Computed values

the third transition state in the aqueous cleavage of the Si-P bond of SiH2(OH)-PH2 (a cluster model of phosphorus-doped silicon) by water (helped by H3PO4) (3 further explicit waters, etchant at 1 mol/L, associative path; at this point: Si-P breaks and 4 H transfers) was studied in ωB97M-V/SMD//B3LYP-D4, where its Si–P(leaving group) Wiberg bond index equals 0.30, its IAO atomic charge at the Si centre equals 1.28 e and its leaving-phosphorus IAO charge equals 0.16 e.
the second intermediate in the aqueous oxidation of the Si-P bond of SiH2(OH)-PH2 (a cluster model of phosphorus-doped silicon) by H2SO5 (3 further explicit waters, etchant at 1 mol/L, its parts already together, multistep oxidation; at this point: with the bond whole after the oxidant has split) was studied in ωB97M-V/SMD//B3LYP-D4, where its Si–P(leaving group) Wiberg bond index equals 0.81, its IAO atomic charge at the Si centre equals 1.01 e and its leaving-phosphorus IAO charge equals 0.97 e.